First-principles data

[r²SCAN] vacant O site near the junction of HfO2 with the (001) surface of Si, 6.6 Å into the amorphous HfO2 from interface 2, the lower (001) face of Si against HfO2, at a site bonded to 3 Hf, Fermi level at the VBM of Si, against O2 molecules (remark: one site in one model; a lower structure may be missing; not checked against measurements): formation energy of the defect with charge q = +2 = 4.50 eV
[r2SCAN+rVV10//rev-vdW-DF2] reaction HBr* + O* → OH* + Br* on Mo/N-terminated β-Mo2N(001) (remark: not checked against measurements): ΔE of reaction with adsorbates at infinite separation = -2.03 eV
[RPBE ΔSCF on r2SCAN+rVV10 geometries] Mo(110), with half a layer of O in threefold hollows (2×1), N atom (bonded to 2 C and Sn, and to Mo of the surface; one of 2 alike) of intact adsorbed Sn(NMe2)4, coverage 0.89 per nm² (remark: its lab check passed, but had no case like this): N 1s binding energy (referenced to the Fermi level, calibrated to one measured line) = 398.46 eV
[PBE0-D3(BJ)/SMD//B3LYP-D4] aqueous Si-O scission with HCl as the etching species (SiF3-OSiH3 cluster for SiO2), reactants plus 3 explicit H2O, preformed etchant complex conc. 1 M, associative mechanism (remark: this method missed its lab check): ΔG‡ at 25 °C (maximum rise in G from the reactants or any prior minimum) = 83.8 kJ mol⁻¹, lg(k/s⁻¹) per bond from Eyring theory at 25 °C and c(preassociated etchant) = 1 mol/L = -1.9
[RPBE-D3//r2SCAN+rVV10] HfF4 on hydroxylated monoclinic HfO2(-111) with 2.3 terminal and 2.3 bridging OH per nm², intact molecule, surface coverage 0.76 nm^-2 (remark: not checked against measurements): E_ad (negative values indicate attraction to the surface) = -2.44 eV
[r²SCAN] an N dangling bond (backed by two Si) near the interface of nitrided SiO2 on Si(001), 2.0 Å into the amorphous SiO2 from interface 2 (remark: one site in one model; shallow levels aren't counted): equilibrium charge state for any Fermi level position in the Si gap = -1 e
[r2SCAN+rVV10] 3-layer stack of GaSe in AbbA BccB CbbC stacking, stacking listed bottom to top, anions in uppercase (remark: not checked against measurements): average electrostatic potential at the atoms of layer 2 relative to those of layer 1 (layers numbered from the bottom) = -11.7 mV, Δn_e transferred upwards from layer 1 to layer 2 = 0.62 ×10¹² cm⁻², average electrostatic potential at the atoms of layer 3 relative to those of layer 2 (layers numbered from the bottom) = -7.2 mV, Δn_e transferred upwards from layer 2 to layer 3 = 0.04 ×10¹² cm⁻²
[B2GP-PLYP-D3(BJ)//ωB97X-D3(BJ)] ion-pair production in the gas phase (e + NbF5(C2H4) → NbF4(C2H4)⁺ + F⁻ + e) (remark: not checked against measurements): thermochemical threshold at 0 K = 9.45 eV
[r2SCAN+rVV10] wurtzite AlN with Ca on 16.7% of the cation sites and Ti on 16.7% of the cation sites, (0001) film at -1% biaxial strain, one quasi-random Al32Ca8Ti8N48 cell, single domain (remark: not checked against measurements): elastic constant C11 = 298 GPa, elastic constant C12 = 142 GPa, elastic constant C13 = 118 GPa, elastic constant C33 = 262 GPa, elastic constant C44 = 80 GPa
[DD-r2SCAN] 4H-SiC in P63mc, O on C's site next to interstitial O, in its lowest form at each charge (remark: not checked against measurements): relaxation volume in charge state 0 = 9.8 Å³, rate of change of formation energy with (001) in-plane biaxial tensile strain at charge 0 = -262 meV/%, strain sensitivity of the defect formation energy under [100] uniaxial tensile stress, signed minimum over orientations (q = 0) = -150 meV/%, strain derivative of the defect formation energy for uniaxial stress along [100] (tensile strain positive), charge state 0, maximum over defect orientations = -13 meV/%
[transition-state theory on r2SCAN+rVV10] bare TiN(100), reaction Ru(EtCp)2 → C14H17Ru* + H* (by C-H scission, on the surface's metal atoms; Ru(EtCp)2 = bis(ethylcyclopentadienyl)ruthenium) at a full inhibitor layer of N,N-dimethylaniline (bound by PhNMe2 → C8H10N* + ½ H2; 2.2 per nm²), less one molecule per cell,, 1.78 nm² cell, gas at 10 Pa (remark: not checked against measurements; a higher saddle may lie on the way; an unconfirmed saddle; assumes that the H is carried off; its electronic state is in doubt; with estimated vibrations): log10(net TOF / s⁻¹) at 150 °C, without competing reactions = -14.9, log10(net TOF / s⁻¹) at 250 °C, without competing reactions = -11.5, log10(net TOF / s⁻¹) at 350 °C, without competing reactions = -9.8
[transition-state theory on HSE06-D3(BJ)//r2SCAN+rVV10] amorphous InGaZnO4 with 6.9 OH/nm², reaction O-H* + O-AlMe(OiPr)* → (O)2Al(OiPr)* + CH4 (later ligand exchange; following O-H* + AlMe2(OiPr) → O-AlMe(OiPr)* + CH4; the grafted Al is bonded to two O of the surface), 1.16 nm² surface cell (remark: r2SCAN+rVV10 missed its lab check on barriers; one patch of a glass that a learned potential made): lg(k/s⁻¹) at 100 °C = -14.8, lg(k/s⁻¹) at 200 °C = -9.0, lg(k/s⁻¹) at 300 °C = -5.3, lg(k/s⁻¹) at 400 °C = -2.6